Computed values

[Pd(C3H2O4)(H2O)2] species in an aqueous medium, square planar, singlet, ligand bound by 2 carboxyl O; ligand, in any protonation state: malonate by B3LYP-D4/C-PCM with no outer waters => Pd–O(carboxyl) bond length 1.984 Å, Pd–O distance to the aqua ligand 2.084 Å